DFT results

(112̄0) 2H delafossite cuprous aluminate surface, 5.7 Å slab | WC | ionization potential: 5.02 eV
LuNbO₄ (lutetium niobate) (space group P2₁), (0 0 1) surface plane, 10.7 Å slab | GGA-PBE | ionization potential: 3.81 eV
(112̄0) Co₃ZnSi₅ surface (space group P3m1), 7.6 Å slab | WC (remark: doubtful: it includes the strain energy of another functional's geometry) | surface energy: 1.91 J/m2
(0 1 0) PtNiSi₂ surface (space group Pmn2₁), 10.8 Å slab | PW91 | work function: 4.89 eV
ordered Si₀.₅Ge₀.₅ (space group P2₁) | SevenNet-l3i5 (machine-learned potential) | volume: 23.7 Å³/atom
Hf₂SnS₆ (space group C2/m), two-dimensional (2D) nanosheet, 1 monolayer | rSCAN | hole mass (harmonic mean over directions): 0.438 m_e
(112̄0) wurtzite zinc telluride surface, 4.4 Å slab | DFT-LDA (remark: doubtful: it includes the strain energy of another functional's geometry) | surface energy: 0.40 J/m2 [measured: ZnTe (F-43m): surface energy = 0.56 J/m² ((110) face, fracture energy, fracture experiments)]
Hg3Zn3Se3Te2S (space group P31m), neutral Hg interstitial, 36-atom cell | r²SCAN | calculated widest gap near the Fermi level: 0.285 eV | calculated gap between filled and empty levels: 0.285 eV